Simulation summary

PBEsol (partly with r2SCAN force constants) + T-matrix and Boltzmann transport gives As on In's site in ZnInGaO4 (R3m) (ordered model, charge +2, no free-carrier scattering, averaged over directions) (remark: the same calculation in r2SCAN missed its lab check on dopants that give free carriers; the defect's scattering is probably a little low; the real, disordered material conducts heat much less well) a defect concentration for a 10% reduction in lattice thermal conductivity at 300 K of 6.6e+19 per cm³.
r2SCAN + T-matrix and Boltzmann transport gives Mg on Ge's site in zinc-blende GeSi (F-43m) (ordered model, charge -2, no free-carrier scattering) (remark: this method missed its lab check on dopants that give free carriers; the change in the bonds probably reaches beyond the atoms calculated; the real, disordered material conducts heat much less well) a defect concentration for a 10% reduction in lattice thermal conductivity at 300 K of 4.3e+18 per cm³ and a defect concentration for a 50% reduction in lattice thermal conductivity at 300 K of 5.9e+19 per cm³.
HSE06 (partly with r2SCAN force constants) + T-matrix and Boltzmann transport predicts that Ga on Si's site in diamond cubic Si (Fd-3m) (charge -1, no free-carrier scattering) (remark: the same calculation in r2SCAN missed its lab check on dopants that give free carriers) has a defect concentration for a 10% reduction in lattice thermal conductivity at 300 K of 7.3e+18 per cm³ and a defect concentration for a 50% reduction in lattice thermal conductivity at 300 K of 1.7e+20 per cm³.
r2SCAN + T-matrix and Boltzmann transport predicts that P on O's site in rutile SnO2 (P42/mnm) (charge +5, P relaxed off the site, like an interstitial beside a vacancy, no free-carrier scattering, averaged over directions) (remark: this method missed its lab check on dopants that give free carriers; the defect's scattering is probably a little low; its structure depends on the supercell's size) has a defect concentration for a 10% reduction in lattice thermal conductivity at 300 K of 4.1e+18 per cm³ and a defect concentration for a 50% reduction in lattice thermal conductivity at 300 K of 5.5e+19 per cm³.
PBEsol (partly with r2SCAN force constants) + T-matrix and Boltzmann transport predicts that mercury at the gallium position (Hg_{Ga}) in wurtzite GaN (P63mc, no. 186) (charge state -1, free-carrier scattering neglected, directionally averaged) (remark: the same calculation in r2SCAN missed its lab check on dopants that give free carriers; the defect's scattering is probably a little low; from a small supercell, whose images affect the defect strongly) has a defect concentration for a 10% reduction in lattice thermal conductivity at 300 K of 2.1e+18 per cm³ and a defect concentration for a 50% reduction in lattice thermal conductivity at 300 K of 5.5e+19 per cm³.
HSE06 (partly with r2SCAN force constants) + T-matrix and Boltzmann transport predicts that calcium at the silicon position (Ca_{Si}) in 3C-CSi (F-43m, no. 216) (defect charge -1, spin moment 1 μ_B, phonon-electron scattering not included) (remark: the same calculation in r2SCAN missed its lab check on dopants that give free carriers; the defect's scattering is probably a little low; leaves out scattering by the defect's spin or reorientation; may not be converged in the phonon mesh; from a small supercell, whose images affect the defect strongly) has a defect concentration for a 10% reduction in lattice thermal conductivity at 300 K of 2.1e+18 per cm³ and a defect concentration for a 50% reduction in lattice thermal conductivity at 300 K of 5.4e+19 per cm³.
PBEsol (partly with r2SCAN force constants) + T-matrix and Boltzmann transport gives carbon at the aluminum position (C_{Al}) in wurtzite AlN (P63mc, no. 186) (q = -1, C displaced from the lattice site, without electron-phonon scattering, isotropic average) (remark: the same calculation in r2SCAN missed its lab check on dopants that give free carriers; the defect's scattering is probably a little low) a defect concentration for a 10% reduction in lattice thermal conductivity at 300 K of 7.8e+18 per cm³ and a defect concentration for a 50% reduction in lattice thermal conductivity at 300 K of 1.1e+20 per cm³.
r2SCAN + T-matrix and Boltzmann transport predicts that tin at the boron position (Sn_{B}) in cubic BN (charge state +1, free-carrier scattering neglected) (remark: this method missed its lab check on dopants that give free carriers; the defect's scattering is probably a little low) has a defect concentration for a 10% reduction in lattice thermal conductivity at 300 K of 2.7e+18 per cm³ and a defect concentration for a 50% reduction in lattice thermal conductivity at 300 K of 5e+19 per cm³.